Within optB88-vdW//rev-vdW-DF2, the reaction Ru(Me-amd)2(CO)2* → Ru(CH3NC(CH3)NCH2)(Me-amd)(CO)2* + H* on Ru(10-15) precovered with 10.6 B per nm² (1.69 nm² cell, Me-amd: N,N'-dimethylacetamidinate) (remark: the same calculation in rev-vdW-DF2 missed its lab check on clean surfaces' barriers; the surface itself rearranges; a bond is so stretched that an adsorbate may be little more than its pieces; the barrier may be far too high, as the path may not begin at the reactant's lowest pose; the search may have missed a lower arrangement of the layer) is found to have an Ea from the adsorbed reactant of 0.81 eV.

Within r²SCAN+rVV10//rev-vdW-DF2, the reaction H2O2* → OOH* + H* on Ir(111) precovered with 1.9 hfac per nm² (1.61 nm² cell, hfac: hexafluoroacetylacetonate) (remark: the same calculation in rev-vdW-DF2 missed its lab check on clean surfaces' barriers; an adsorbed state may be short-lived; the barrier may be far too high, as the path may not begin at the reactant's lowest pose; only an estimate, as no saddle converged; a reactant or product has no intact minimum; further bonds break past the saddle) is found to have an Ea from the adsorbed reactant of 0.77 eV.